crystal, system, functional, remark, energy of mixing from PbBi2Te4 and PbSb2Te4 as such sheets [meV/atom]
Pb3BiSb5Te12, sheet, DFT-PBE, doubtful: it includes the strain energy of another functional's geometry, -0.219
Pb₃Bi₂Sb₄Te₁₂, isolated sheet, DFT-PBEsol, doubtful: the cell and its end members may not have kept one structure, -0.621